First-principles data

Task: estimate the r2SCAN result for MgGa2Te4 (I-42m).
Answer: electronic permittivity by r2SCAN 8.05